Computed values

r2SCANh gives VCu₁₆Sr₇Si₈Se₃₂ (P1, No. 1) a formation energy of -0.85 eV per atom.

DFT (r2SCAN) gives In₃Rh₇ (P2₁/m, No. 11) a formation energy of -0.22 eV per atom.

Measurements on V6O13 (C2/m) find a formation enthalpy of -4455 kJ/mol. DFT (r2SCAN) gives V₆O₁₃ (C2/m, No. 12) a formation energy of -2.59 eV per atom.

DFT (r2SCAN) gives Ag₃Li (I4/mmm, No. 139) a formation energy of -0.12 eV per atom.

DFT (r2SCAN) predicts that Ti₃Ca₂O₈ (C2/m, No. 12) has a formation energy of -3.43 eV per atom.

r2SCAN+rVV10 gives SrSiTeO₆ (P312, No. 149) a formation energy of -2.38 eV per atom.

r2SCAN+rVV10 predicts that GaLa₂Te (R-3m, No. 166) has a formation energy of -1.18 eV per atom.

DFT (r2SCAN) gives Ni₂Ta₂Ti₂C (I-4m2, No. 119) a formation energy of -0.52 eV per atom.